crystal & case & theory & remark & electric quadrupole coupling constant C_Q of the O-17 nucleus [MHz] \\
\hline
a-InGaZnO4 model prepared by cooling at 3 K/ps & O atom (bonded to 2 In and 1 Ga; 2.43 Å from the defect) at an O vacancy (charge +2; the missing O was bonded to 2 In and 1 Zn; nearest metals In at 2.2 Å, Zn at 2.5 Å, Ga at 2.9 Å, In at 3.4 Å and Zn at 3.5 Å) & LAK on r²SCAN geometries & such values missed their lab check; a learned potential made the glass & 4.07 \\